Simulation summary

Formula	Case	Theory	Remark	Result
tantalum at a Σ = 27 (115)[1-10] symmetrical tilt boundary in an fcc copper bicrystal	lowest-energy site, one solute atom per 1.00 nm²	r²SCAN	-	distance from the Ta solute to the nearest Cu atom 2.56 Å; Bader charge of the Ta solute 1.20 e; Voronoi cell volume of the Ta solute 13.3 Å^3
bare (001) surface of monoclinic HfO₂	surface Hf atom (bonded to 6 O; 0.8 Å below the adsorbate-free surface's top heavy atom) beside intact adsorbed CO, at a coverage of 0.95/nm²	r2SCAN on r2SCAN+rVV10 geometries	the surface is metastable, as it has a lower form; a bond of the surface opens	ground-state q_Bader(Hf) 2.64 e; final-state Bader charge of Hf, including the core-hole charge 2.77 e